First-principles data

Calculations on Ge3S2SeTe3 (R3) with optB86b-vdW (remark: doubtful: it includes the strain energy of another functional's geometry) yield an E_form of -0.1 eV atom⁻¹.
With DFT (PBEsol), we obtain for NiPPd (P-62m) (remark: doubtful: it relaxed to a cell whose proportions differ from the given one's by over 8%) a calculated VBM–CBM gap of 0.0 eV.